DFT results

At the B3LYP-D4/C-PCM level, In-O acid hydrolysis TS with H3O⁺ in water, In(OH)F(H2O)-OIn(OH)2(H2O) cluster model of In2O3 (3 further explicit waters, etchant at 1 mol/L, hydrolysis; at this point: In-O breaks) shows an imaginary frequency (absolute value) of 66 1/cm.
According to ωB97X-D3(BJ), the MoI4 + HCOOH → Mo(HCOO)I3 + HI TS (protolysis, gas phase) (S = 1 pathway) has an imaginary frequency ν‡ (absolute value) of 212 1/cm, a sum of Hirshfeld charges on the atoms of the first reactant of 0.13 e and a sum of atomic spin populations over the first reactant of 1.93.
According to ωB97X-D3(BJ), the transition state of the gas-phase protolysis TaH2Cp2(OH) + H2O → TaHCp2(OH)2 + H2 (along the singlet reaction coordinate) has an imaginary frequency ν‡ (absolute value) of 1061 1/cm, an internuclear distance R(Ta–H) of the additional bond between the two reactant fragments of 2.00 Å, a Mayer bond order for the additional inter-reactant Ta-H bond of 0.23 and a sum of Hirshfeld charges on the atoms of the first reactant of 0.07 e.
According to ωB97X-D3(BJ), the transition state of the gas-phase protolysis MoClF3 + HF → MoF4 + HCl (triplet path) has an imaginary frequency ν‡ (absolute value) of 172 1/cm, a sum of Hirshfeld charges on the atoms of the first reactant of -0.03 e and a sum of atomic spin populations over the first reactant of 1.97.
According to ωB97X-D3(BJ), the transition state of the gas-phase protolysis Pt(MeCp)(CH3)2Cl + HCl → Pt(MeCp)(CH3)Cl2 + CH4 (2-step reaction in the singlet state, step 1) has an imaginary frequency ν‡ (absolute value) of 545 1/cm, an internuclear distance R(Pt–H) of the additional bond between the two reactant fragments of 1.95 Å, a Mayer bond order for the additional inter-reactant Pt-H bond of 0.17 and a sum of Hirshfeld charges on the atoms of the first reactant of 0.45 e.
At the ωB97X-D3(BJ) level, the transition state of the gas-phase silylation Pt(CH3)2(cod) + SiH2Cl2 → Pt(SiHCl2)(CH3)(cod) + CH4 (singlet path, step 2 of 2; cod: 1,5-cyclooctadiene) shows an imaginary frequency ν‡ (absolute value) of 917 1/cm, an internuclear distance R(Pt–H) of the additional bond between the two reactant fragments of 1.60 Å, a Mayer bond order for the additional inter-reactant Pt-H bond of 0.58, an internuclear distance R(C–Si) of the additional bond between the two reactant fragments of 2.78 Å, a Mayer bond order for the additional inter-reactant C-Si bond of 0.12 and a sum of Hirshfeld charges on the atoms of the first reactant of 0.23 e.
At the ωB97X-D3(BJ) level, the transition state of the gas-phase ligand exchange SiH(N(CH3)2)3 + Al(CH3)3 → SiH(CH3)(N(CH3)2)2 + Al(N(CH3)2)(CH3)2 (along the singlet reaction coordinate) shows an imaginary frequency ν‡ (absolute value) of 104 1/cm and a sum of Hirshfeld charges on the atoms of the first reactant of -0.09 e.
According to ωB97X-D3(BJ), the transition state of the gas-phase abstraction Ti(CH3CH(CH3)O)4 + CH3 → Ti(CH3CH(CH3)O)3(CH3C(CH3)O) + CH4 (via the spin-doublet route) has an imaginary frequency ν‡ (absolute value) of 1391 1/cm, a sum of Hirshfeld charges on the atoms of the first reactant of 0.03 e and a sum of atomic spin populations over the first reactant of 0.45.
At the B3LYP-D4/C-PCM level, the TiF3-OTi(OH)3 cluster model of TiO2 at the first transition state of titanium–oxygen bond scission by HF2⁻ in water (3 further explicit waters, etchant at 1 mol/L, a path on which the metal first binds the new group; at this point: Ti-F forms and H transfer) shows an imaginary frequency (absolute value) of 90 1/cm, a Ti···F distance for the bond being formed of 2.845 Å and an entering group–reaction centre–leaving group angle of 73 deg.
According to ωB97X-D3(BJ), the transition state of the gas-phase reaction Al(CH3)3 + Si(OH)3(Si(OH)3) → Al(Si(OH)3)(CH3)2 + Si(OH)3(CH3) (singlet path, step 2 of 2; second reactant: a molecular model of an oxygen vacancy, which is an Si-Si bond; surface modeled: silica) (remark: another of the model's groups binds in the highest saddle, which may lie too low) has an imaginary frequency ν‡ (absolute value) of 93 1/cm, a r(Al-O) for the shorter additional inter-reactant bond of 1.97 Å, an Al-O Mayer bond index for the shorter of the additional bonds between the reactant fragments of 0.46, a d(Al–O) of the longer extra bond linking the two reactants of 2.12 Å, a Mayer bond order of the longer additional Al-O bond between the two reactants of 0.37 and a sum of Hirshfeld charges on the atoms of the first reactant of -0.08 e.
At the ωB97X-D3(BJ) level, the Rh(CH2CHCH2)3 + CH3CH2OH → Rh(CH2CHCH2)2(CH3CH2O) + CH3CHCH2 TS (protolysis, gas phase) (along the singlet reaction coordinate) shows an imaginary frequency ν‡ (absolute value) of 1305 1/cm and a sum of Hirshfeld charges on the atoms of the first reactant of 0.10 e.
According to ωB97X-D3(BJ), the Si(OCH3)4 + CH3CH2OH → Si(OCH2CH3)(OCH3)3 + CH3OH TS (protolysis, gas phase) (along the singlet reaction coordinate) has an imaginary frequency ν‡ (absolute value) of 827 1/cm and a sum of Hirshfeld charges on the atoms of the first reactant of -0.15 e.